formula, symmetry, system, theory, remark, result
Tl3AsSe2S, Cm, -, r2SCAN meta-GGA, -, formation energy from the elements -0.4 eV/atom
LaPtAs, P63/mmc, "neutral La vacancy (site 1 of 2), 36-atom cell, from the pure elements", HSE06 hybrid DFT, doubtful: it includes the strain energy of another functional's geometry, energy of formation 5.3 eV
Co2PdNi, P-6m2, "(11-20) surface, 7.7 Å film", vdW-DF2, -, E_vac − E_F 4.6 eV
AuPdCa2, -, "slab cut parallel to the (110) plane, thickness ≈ 10 Å, Mg substituted for the outermost Ca", MS-B86bl, doubtful, DOS within ~0.2 eV of E_F 0.395 states/eV per atom
In2SrBaI6, R3, -, DFT-LDA, -, electron effective mass 0.87 m₀
(110)-oriented PdRhY2 surface, Fm-3m, 9.7 Å slab, DFT-LDA, doubtful: it includes the strain energy of another functional's geometry, E_surf 1.3 J m-2
InAuPd4, C2/m, -, r2SCAN meta-GGA, -, DOS within ~0.2 eV of E_F 0.406 states/eV per atom
Pd2LaMgGe2, -, "slab cut parallel to the (10-10) plane, ~8 Å thick, indexed on the ordered crystal's axes, outermost Pd replaced by Pt", DFT (PBEsol), -, E_vac − E_F 3.7 eV